Compound & Space group & System & Theory & Remark & Result \\
\hline
TiV4Mo3 & P4/mmm & neutral Ti-on-V antisite, 32-atom cell, from the pure elements & DFT-PBEsol & - & energy of formation 0.16 eV \\
Ti$_6$FeIn$_2$ & P-62m & point defect $\mathrm{Hf_{Ti}}$ (13-fold site), 1 in 18 & hybrid DFT (HSE06) & - & near-Fermi-level density of states (DOS, window half-width ≈ 0.4 eV) 0.718 states/eV per atom \\
Cd$_4$ZnSTe$_4$ & Imm2 & (100)-oriented surface, 4.4 Å film & DFT (r2SCAN) & doubtful: it includes the strain energy of another functional's geometry & specific surface energy 0.25 J/m² \\
Hf$_4$SbAsP$_2$ & P-6m2 & (11-20)-oriented surface, 9.3 Å film & hybrid DFT (HSE06) & - & calculated E$_{gap}$ 0.00 eV \\
kawazulite (Bi$_2$Te$_2$Se) & - & Ir atom occupying a Bi lattice site, substituted fraction x = 1/14 & rVV10 & - & substitution energy 1.16 eV \\
Pu$_2$Ni$_2$Sn & P4/mbm & point defect $\mathrm{Co_{Ni}}$, 25% Co & DFT (r2SCAN) & not the ground state; doubtful & near-Fermi-level density of states (DOS, window half-width ≈ 0.4 eV) 1.355 states/eV per atom; electron spin polarization in an energy window around E$_F$ 64.36 %; cell spin magnetic moment 19.36 Bohr magnetons; maximum local spin moment 5.054 Bohr magnetons \\
SrAgCu & P-6m2 & (11-20)-oriented surface, 11.2 Å film & DFT (r2SCAN) & - & mean NN distance 2.790 Å; film thickness measured between the outermost atomic centers 9.015 Å; minimum distance between any two atoms 2.552 Å \\
chalcopyrite ZnSiP$_2$ & - & point defect $\mathrm{Ge_{Si}}$, 1 in 8 & hybrid DFT (HSE06) & doubtful: it includes the strain energy of another functional's geometry & substitution energy 0.46 eV \\
AgZn$_2$BO$_4$ & I-42m & - & hybrid DFT (HSE06) & - & calculated E$_{gap}$ 2.12 eV \\
Ca$_2$IrPd$_3$Sn$_4$ & P-4m2 & point defect $\mathrm{Sc_{Ca}}$, 1 in 8 & DFT (r2SCAN) & - & lattice constant a 4.361 Å; cell length c 11.38 Å; avg. dopant–NN distance (16 neighbors) 3.436 Å; change in cell volume per atom -0.998 % \\
YNi$_2$Zn$_4$ & - & (100)-oriented film, about 10 Å thick (on the ordered crystal's own axes), with Mg for the outermost Zn & DFT-PBEsol & - & mean NN distance 2.523 Å; thickness between the outermost atoms 9.393 Å; distance from a substituted site to the nearest host atom in the film 2.659 Å \\
ZrW$_2$O$_8$ & - & point defect $\mathrm{As_{O}}$ (1-fold site) in a sheet, 1 in 24 & optPBE-vdW & doubtful & IP 6.75 eV \\